First-principles data

AuSnSb in P213, Se substituting for Sb, 1 in 8 by rMS-RPBEl (remark: doubtful: it includes the strain energy of another functional's geometry) -> ΔE_sub 0.0 eV
diamond-cubic Ge in Fd-3m, Br substituting for Ge, 1 in 54 by DFT (PBEsol) (remark: doubtful) -> ΔE_sub 1.8 eV
Pb5Se7Sn2 in C2/m, P dopant on a Se site (site 4 of 4), 1 of 14 replaced by DFT (LDA) -> ΔE_sub 1.4 eV
P3Sc4Te in P63/mmc, Se dopant on a P site (site 1 of 2), 1 of 18 replaced by hybrid DFT (HSE06) -> ΔE_sub -0.5 eV
As2BiSr5 in Fmmm, Ge dopant on an As site, 1 of 8 replaced by DFT (PBEsol) -> ΔE_sub 1.5 eV
AsS2Sb2 in C2/m, Ga dopant on a Sb site (3-fold site), 1 of 12 replaced by r²SCAN+D3(BJ) -> ΔE_sub 0.1 eV
MgW2O6 in Pmn21, S substituting for O (site 1 of 4), 1 in 24 by hybrid DFT (HSE06) -> ΔE_sub 3.5 eV
CRhTa2 in R-3m, vanadium dopant on a Ta site, 1 of 14 replaced by r²SCAN+SOC (remark: doubtful: it includes the strain energy of another functional's geometry) -> ΔE_sub 0.2 eV